DFT results

compound  symmetry  case  method  remark  net magnetic moment μ [μB per atom]  expt.
intermetallic RuIr  -  (0001) slab, about 9 Å thick ({0001} on the underlying hexagonal axes), with Co for the outermost Ir  DFT-LDA  -  0.71  -
gallium iron oxide (Ga₃FeO₆)  R3, #146  -  r2SCAN+rVV10  -  0.50  -
titanium iron boride (TiFeB₂)  Pmn2₁, #31  (110)-oriented surface, 8.0 Å film  GGA-PBE  not the ground state  0.18  -
vanadium tin oxide (VSnO₄)  I4₁md, #109  -  r²SCAN  -  0.17  -
cobalt aluminide  -  (001) slab, about 12 Å thick (on the ordered crystal's own axes), with Si for the outermost Al  GGA-PBEsol  -  0.12  -
L21 Co₂FeGe  -  (110)-oriented surface, 6.0 Å film  DFT-LDA  -  1.18  -
Fe2TiO5  Cmcm  (001) surface, 15.2 Å film  GGA-PBE  not the ground state  1.24  -
MnCoSeTe  P3m1, #156  (112̄0)-oriented surface, 8.0 Å film  GGA-PBE  doubtful  1.00  -
titanium iron antimonide (TiFeSb)  -  (110) slab, about 8 Å thick  DFT-LDA  -  0.22  -
intermetallic Co₃Pd₂  I4/mmm, #139  (110)-oriented surface, 5.5 Å film  GGA-PBEsol  -  1.27  -
Mn₂SbPSe₆  R3, #146  ultrathin sheet, 1 layer  rVV10  -  0.80  -
fcc nickel  -  (110)-oriented surface, 3.7 Å film  GGA-PBEsol  -  0.77  -
intermetallic Fe₂PtPd  Pmmm, #47  (110)-oriented surface, 8.7 Å film  GGA-PBEsol  -  1.69  -
potassium cobalt manganese arsenide (KCoMnAs₂)  I4̄m2, #119  (100)-oriented surface, 7.6 Å film  GGA-PBEsol  -  0.60  -
vanadium platinum selenide (VPt₃Se₈)  P3̄m1, #164  ultrathin sheet, 1 layer  DFT-LDA  -  0.08  -
Heusler MnRh₂Sn  -  -  GGA-PBEsol  -  1.17  saturation moment per atom = 0.775 μB (L21, spontaneous magnetisation at 4.2 or 5 K)
intermetallic RhCo  Pmmn, #59  (100)-oriented surface, 6.5 Å film  DFT-LDA  -  0.97  -
manganese cobalt silicide (MnCoSi)  Pnma, #62  (001)-oriented surface, 13.6 Å film  GGA-PBE  -  1.19  -
tetragonal rutile vanadium dioxide  -  (100)-oriented surface, 11.3 Å film  GGA-PBE  -  0.34  -
TaNbTiVO₈  Cm, #8  -  HSE  -  0.22  -
K2MgMnF6  C2/m  (110) surface, 9.3 Å film  DFT-LDA  -  0.50  -
cobalt dibromide  -  ultrathin sheet  GGA-PBEsol  -  1.00  -
TiCoCu2  Pmmm  -  revPBE  -  0.10  -
Fe₂AsI  P4mm, #99  ultrathin sheet, 4 layers  PBE+rVV10L  -  1.18  -
cobalt arsenide  Pnma, #62  (001)-oriented surface, 11.7 Å film  DFT-LDA  -  0.00  -
CuAl2-type chromium diantimonide  -  (101)-oriented surface, 4.2 Å film  GGA-PBEsol  -  1.25  -
iron rhodium  -  (110) slab, about 10 Å thick, with Al for the outermost Fe  GGA-PBE  -  1.29  -
fcc iron  Fm3̄m, #225  -  SCAN  not the ground state  2.62  Fe (fcc, Fm-3m): saturation moment per atom = 2.5 μB (film, metastable fcc, epitaxial, high-spin, lattice constant 3.65 A)
intermetallic PdNi₂  C2/c, #15  (001)-oriented surface, 8.4 Å film  vdW-DF  -  0.58  -
hafnium vanadium sulfide (HfVS₄)  P2/c, #13  ultrathin sheet, 2 layers  PBE+D3(BJ)  -  0.17  -
intermetallic CoAg  P6̄m2, #187  (112̄0)-oriented surface, 8.1 Å film  GGA-PBE  -  0.85  -
iron monoboride  -  (010) slab, about 7 Å thick, with Co for the outermost Fe  r²SCAN  -  0.76  -